Computed values

4H-silicon carbide, defect pair of a vanadium atom occupying a silicon lattice site and silicon on the carbon site, 4H polytype, charge -1, spin 1, on the quasi-cubic site of C and the quasi-cubic site of Si, about C3v symmetry, nucleus: C with 4 Si at 1.87 to 1.89 Å, 3.99 Å from the atom with the most spin, mean of 6 alike by HSE06 => isotropic HFCC for ¹³C 4.00 MHz, b(¹³C) (where A∥ = a + 2b) 0.50 MHz, integrated spin magnetization in the atom's Voronoi volume 0.007 electrons, net s-electron spin within the atom's projector augmented-wave sphere 0.001 electrons, site-projected net spin of p character (PAW sphere) 0.003 electrons